Simulation summary

| Crystal | Space group | Case | Method | Maximum atom-resolved spin moment [μB] | expt. |
|---|---|---|---|---|---|
| ilmenite-type manganese metastannate | R-3 | -1.5% equibiaxial strain in (0001) | DFT-LDA | 4.690 | - |
| MnS2 (manganese disulfide) | Pnnm | +1.5% uniaxial deformation along [100], cell otherwise fixed | GGA-PBE | 1.328 | unstrained MnS2 (pyrite, Pa-3): ordered moment 5 μB (for Mn) |
| BeV2Zn3 | P63/mmc | - | GGA-PBE | 0.940 | - |
| MnBi2S4 | - | free-standing 2D crystal | RPBE | 4.259 | - |